First-principles data

Within r2SCAN-D4//ωB97X-D3(BJ), the gas-phase ligand exchange MoHCp(CO)3 + AlCl3 → MoHCl(CO)3 + AlCpCl2 (remark: not checked against measurements) is found to have a transition-state enthalpy at 298 K (relative to the separated reactants, singlet path, step 1 of 2) of 62.0 kJ/mol. the gas-phase ligand exchange VOCl3 + Al(C2H5)3 → VO(C2H5)Cl2 + Al(C2H5)2Cl was studied in r2SCAN-D4//ωB97X-D3(BJ) (remark: not checked against measurements; a lower saddle may exist; one step's saddle wasn't found in DFT), where its transition-state enthalpy at 298 K (relative to the separated reactants, singlet path, step 1 of 2) equals -35.1 kJ/mol. the gas-phase ligand exchange Ru(CH3)Cp(CO)2 + Al(CH3)3 → Ru(CH3)2(CO)2 + Al(CH3)2Cp was studied in ωB97M-V//ωB97X-D3(BJ) (remark: not checked against measurements), where its transition-state enthalpy at 298 K (relative to the separated reactants, singlet path, step 1 of 2) equals 107.7 kJ/mol. Within ωB97M-V//ωB97X-D3(BJ), the homogeneous gas reaction in which MoO₂I₂ and TiCl₄ swap ligands to yield MoO₂ClI and TiCl₃I (remark: not checked against measurements) is found to have a transition-state enthalpy at 298 K (relative to the separated reactants, singlet path, step 1 of 2) of 16.3 kJ/mol. Within PBE0-D3(BJ)//ωB97X-D3(BJ), the gas-phase ligand exchange RhH(CO)4 + SiH3N(CH3)2 → Rh(N(CH3)2)(CO)4 + SiH4 (remark: not checked against measurements; DFT didn't confirm the whole path; part of the path wasn't followed, so the barrier may be higher) is found to have a transition-state enthalpy at 298 K (relative to the separated reactants, singlet path) of 173.2 kJ/mol. the gas-phase ligand exchange PtH(CH3)2Cp + AlH3 → PtH2(CH3)Cp + AlH2(CH3) was studied in ωB97M-V//ωB97X-D3(BJ) (remark: not checked against measurements), where its transition-state enthalpy at 298 K (relative to the separated reactants, singlet path, step 2 of 2) equals -13.7 kJ/mol. Within ωB97M-V//ωB97X-D3(BJ), the oxidative addition W(CO)₅(g) + HBr(g) → WHBr(CO)₅(g) (remark: this method missed its lab check on activation energies; part of the path wasn't followed, so the barrier may be higher) is found to have a transition-state enthalpy at 298 K (relative to the separated reactants, singlet path, step 1 of 2) of -57.7 kJ/mol. the gas-phase reaction Ta(OH)₃Br₂ + H₂O → Ta(OH)₄Br + HBr was studied in CCSD(T)//ωB97X-D3(BJ) (remark: the same calculation in ωB97M-V missed its lab check on activation energies; its basis overbinds saddles with such heavy atoms, so the barrier is probably too low), where its transition-state enthalpy at 298 K (relative to the separated reactants, singlet path, step 1 of 2) equals -11.4 kJ/mol. Within CCSD(T)//ωB97X-D3(BJ), the gas-phase reaction RuHF₄ + H₂ → RuH₂F₃ + HF (remark: the same calculation in ωB97M-V missed its lab check on activation energies; a lower saddle may exist; one step's saddle wasn't found in DFT; its basis overbinds saddles with such heavy atoms, so the barrier is probably too low) is found to have a transition-state enthalpy at 298 K (relative to the separated reactants, quartet path, step 1 of 2) of 193.7 kJ/mol. the oxidative addition CoH(PF₃)₃(g) + H₂(g) → CoH₃(PF₃)₃(g) was studied in ωB97M-V//ωB97X-D3(BJ) (remark: this method missed its lab check on activation energies), where its transition-state enthalpy at 298 K (relative to the separated reactants, singlet path, step 2 of 2) equals -77.1 kJ/mol. Within ωB97M-V//ωB97X-D3(BJ), the gas-phase protolysis SiHCl(NH2)2 + NH3 → SiH(NH2)3 + HCl (remark: this method missed its lab check on activation energies) is found to have a transition-state enthalpy at 298 K (relative to the separated reactants, singlet path, step 1 of 2) of 18.5 kJ/mol. the gas-phase ligand exchange Ni(dmap)2 + Si2H6 → NiH(dmap) + CH3N(CH3)CH2CH(CH3)OSiH2SiH3 (dmap: 1-dimethylamino-2-propoxide) was studied in r2SCAN-D4//ωB97X-D3(BJ) (remark: not checked against measurements), where its transition-state enthalpy at 298 K (relative to the separated reactants, triplet path, step 1 of 2) equals 23.4 kJ/mol. Within PBE0-D3(BJ)//ωB97X-D3(BJ), the gas-phase silylation IrCl(CO)3 + SiH2Cl2 → Ir(SiHCl2)(CO)3 + HCl (remark: not checked against measurements) is found to have a transition-state enthalpy at 298 K (relative to the separated reactants, singlet path, step 2 of 2) of 33.4 kJ/mol. the gas-phase ligand exchange MoO2(acac)2 + BH3 → MoH(O)2(acac) + BH2OC(CH3)(CHC(CH3)(O)) (acac: acetylacetonate) was studied in ωB97M-V//ωB97X-D3(BJ) (remark: not checked against measurements), where its transition-state enthalpy at 298 K (relative to the separated reactants, singlet path, step 2 of 2) equals -13.5 kJ/mol. the gas-phase ligand exchange Sc(Me-amd)Cp2 + SiH3N(CH3)2 → Sc(N(CH3)2)Cp2 + SiH3N(C(CH3)(NCH3))(CH3) (Me-amd: N,N'-dimethylacetamidinate) was studied in ωB97M-V//ωB97X-D3(BJ) (remark: not checked against measurements), where its transition-state enthalpy at 298 K (relative to the separated reactants, singlet path, step 2 of 2) equals 59.0 kJ/mol. Within CCSD(T)//ωB97X-D3(BJ), the gas-phase oxidative addition IrCp + CH4 → IrH(CH3)Cp (remark: the same calculation in ωB97M-V missed its lab check on activation energies; DFT didn't confirm the whole path; strong spin-orbit coupling is left out; its basis overbinds saddles with such heavy atoms, so the barrier is probably too low) is found to have a transition-state enthalpy at 298 K (relative to the separated reactants, singlet path, step 2 of 2) of -66.3 kJ/mol. Within r2SCAN-D4//ωB97X-D3(BJ), the homogeneous gas reaction in which NbI₅ and BCl₃ swap ligands to yield NbClI₄ and BCl₂I (remark: not checked against measurements) is found to have a transition-state enthalpy at 298 K (relative to the separated reactants, singlet path, step 1 of 2) of 13.8 kJ/mol. Within PBE0-D3(BJ)//ωB97X-D3(BJ), the gas-phase oxidative addition RhCp + H2S → RhHCp(SH) (remark: the same calculation in ωB97M-V missed its lab check on activation energies; part of the path wasn't followed, so the barrier may be higher) is found to have a transition-state enthalpy at 298 K (relative to the separated reactants, triplet path) of -105.4 kJ/mol. Within PBE0-D3(BJ)//ωB97X-D3(BJ), the gas-phase ligand exchange between Mo(N(CH₃)₂)4 and Si₂H₆ yielding MoH(N(CH₃)₂)3 and CH₃N(CH₃)SiH₂SiH₃ (remark: not checked against measurements) is found to have a transition-state enthalpy at 298 K (relative to the separated reactants, triplet path, step 1 of 2) of 36.3 kJ/mol. the gas-phase ligand exchange SnCl2 + SiF4 → SnClF + SiClF3 was studied in r2SCAN-D4//ωB97X-D3(BJ) (remark: not checked against measurements), where its transition-state enthalpy at 298 K (relative to the separated reactants, singlet path, step 2 of 2) equals 56.4 kJ/mol. Within PW6B95-D3(BJ)//ωB97X-D3(BJ), the ligand swap between CpMo(CO)2(C3H5) and Al(CH₃)₂Cl in the gas phase, forming CpMo(CO)2Cl + Al(CH₂CHCH₂)(CH₃)₂ (remark: not checked against measurements; one step's saddle wasn't found in DFT) is found to have a transition-state enthalpy at 298 K (relative to the separated reactants, singlet path, step 1 of 2) of 90.3 kJ/mol. the gas-phase ligand exchange Sc(Me-amd)Cp2 + SiH2Cl2 → ScCp2Cl + SiH2ClN(C(CH3)(NCH3))(CH3) (Me-amd: N,N'-dimethylacetamidinate) was studied in PW6B95-D3(BJ)//ωB97X-D3(BJ) (remark: not checked against measurements), where its transition-state enthalpy at 298 K (relative to the separated reactants, singlet path, step 1 of 2) equals -18.4 kJ/mol. Within CCSD(T)//ωB97X-D3(BJ), the homogeneous gas reaction in which ReF₆ and AlH₃ swap ligands to yield ReHF₅ and AlH₂F (remark: not checked against measurements; strong spin-orbit coupling is left out; its basis overbinds saddles with such heavy atoms, so the barrier is probably too low) is found to have a transition-state enthalpy at 298 K (relative to the separated reactants, doublet path, step 1 of 2) of -6.1 kJ/mol. the gas-phase insertion MoHCp(CO)3 + SiH2 → Mo(SiH3)Cp(CO)3 was studied in r2SCAN-D4//ωB97X-D3(BJ) (remark: the same calculation in ωB97M-V missed its lab check on activation energies; a lower saddle may exist; one step's saddle wasn't found in DFT), where its transition-state enthalpy at 298 K (relative to the separated reactants, singlet path, step 2 of 2) equals -102.7 kJ/mol. Within r2SCAN-D4//ωB97X-D3(BJ), the gas-phase reaction Hf(CH3)2Cp2 + SiCl(OSiH3)3 → Hf(CH3)2CpCl + Si(OSiH3)3(cyclo[CHCHCHCHCH]) (second reactant: a molecular model of a chloride; surface modeled: silica) (remark: not checked against measurements) is found to have a transition-state enthalpy at 298 K (relative to the separated reactants, singlet path, step 2 of 2) of 130.3 kJ/mol. the homogeneous gas reaction in which WBr₅ and TiCl₄ swap ligands to yield WBr₄Cl and TiBrCl₃ was studied in ωB97M-V//ωB97X-D3(BJ) (remark: not checked against measurements; strong spin-orbit coupling is left out), where its transition-state enthalpy at 298 K (relative to the separated reactants, doublet path, step 1 of 2) equals -11.3 kJ/mol. the gas-phase ligand exchange Ir(acac)(cod) + SiH(CH3)3 → IrH(cod) + Si(CH3)3(OC(CH3)(CHC(CH3)(O))) (acac: acetylacetonate, cod: 1,5-cyclooctadiene) was studied in PW6B95-D3(BJ)//ωB97X-D3(BJ) (remark: not checked against measurements; one step's saddle wasn't found in DFT), where its transition-state enthalpy at 298 K (relative to the separated reactants, singlet path, step 2 of 2) equals 95.7 kJ/mol. the gas-phase ligand exchange PtH2(MeCp)(CH3) + AlH3 → PtH3(MeCp) + AlH2(CH3) was studied in PBE0-D3(BJ)//ωB97X-D3(BJ) (remark: not checked against measurements; part of the path wasn't followed, so the barrier may be higher), where its transition-state enthalpy at 298 K (relative to the separated reactants, singlet path, step 2 of 2) equals -41.4 kJ/mol. the gas-phase oxidative addition Rh(EtCp) + CH4 → RhH(EtCp)(CH3) was studied in PW6B95-D3(BJ)//ωB97X-D3(BJ) (remark: the same calculation in ωB97M-V missed its lab check on activation energies), where its transition-state enthalpy at 298 K (relative to the separated reactants, singlet path, step 2 of 2) equals 7.3 kJ/mol. Within PW6B95-D3(BJ)//ωB97X-D3(BJ), the gas-phase ligand exchange Ti(N(CH3)2)2Cl2 + SiH2Cl2 → Ti(N(CH3)2)Cl3 + SiH2ClN(CH3)2 (remark: not checked against measurements; a lower saddle may exist) is found to have a transition-state enthalpy at 298 K (relative to the separated reactants, singlet path, step 1 of 2) of 7.9 kJ/mol. Within ωB97M-V//ωB97X-D3(BJ), the gas-phase reaction Pt(CH₂CHCH₂)₂ + HI → Pt(CH₂CHCH₂)I + CH₃CHCH₂ (remark: this method missed its lab check on activation energies) is found to have a transition-state enthalpy at 298 K (relative to the separated reactants, singlet path, step 2 of 2) of 1.8 kJ/mol. Within ωB97M-V//ωB97X-D3(BJ), the oxidative addition RhCl(PF₃)(g) + H₂S(g) → RhH(SH)Cl(PF₃)(g) (remark: this method missed its lab check on activation energies; part of the path wasn't followed, so the barrier may be higher) is found to have a transition-state enthalpy at 298 K (relative to the separated reactants, singlet path) of -76.2 kJ/mol.